{"formula": "hexagonal MoP (molybdenum monophosphide)", "sg": "P-6m2", "case": "(11-20) facet, 11.2 Å film", "xc": "r²SCAN", "electronic density of states near the Fermi level (within about 0.2 eV) [states/eV per atom]": 0.641}
{"formula": "monoclinic zirconium(IV) oxide", "sg": "P21/c", "case": "(0 1 0) facet, 5.2 Å film", "experiment": "ZrO2 (monoclinic, P21/c): mean surface energy = 3.4 J/m² (surface enthalpy, anhydrous surface, averaged over facets, calorimetry on nanoparticles)", "xc": "PET-OMat-S (machine-learned potential)", "E_surf [J m-2]": 2.2}
{"formula": "rhombohedral GeSb2Se4", "sg": "R-3m", "case": "neutral Ge_Se (next to 3 Ge and 3 Se), 28-atom cell", "xc": "r²SCAN", "electronic density of states near the Fermi level (within about 0.4 eV) [states/eV per atom]": 0.335}
{"formula": "Bi6Te6SeS2", "case": "freestanding sheet", "xc": "PET-MAD-S 1.6 (machine-learned potential)", "ΔHf [eV atom⁻¹]": -0.3}
{"formula": "MgCdHgZnTe4", "sg": "C2", "xc": "GGA-PBE", "lattice parameter a [Å]": 9.194, "lattice parameter b [Å]": 12.93, "c-axis lattice parameter [Å]": 6.502, "ρ_calc [g/cm³]": 5.550, "average nearest-neighbor distance [Å]": 2.751, "average distance from Cd to its 4 nearest neighbors [Å]": 2.858}
{"formula": "trigonal ordered Sn0.5Si0.5C", "sg": "P3m1", "case": "neutral V_C (next to 4 Si), 32-atom cell", "xc": "GGA-PBEsol", "mean radial shift ⟨Δr⟩ of the defect's first neighbours (negative if inward) [Å]": 0.052, "maximum displacement of a host atom from its unrelaxed position [Å]": 0.199}
{"formula": "trigonal Pd5Ni intermetallic", "sg": "P-3m1", "xc": "GGA-PBE", "average volume per atom [Å3/atom]": 15}
{"formula": "RuNiSi2", "sg": "P21", "case": "(100) surface, 9.1 Å film", "xc": "r²SCAN", "average nearest-neighbor distance [Å]": 2.333, "height difference between the highest and lowest nuclei in the film [Å]": 8.058, "minimum atomic pair distance r_min [Å]": 2.302}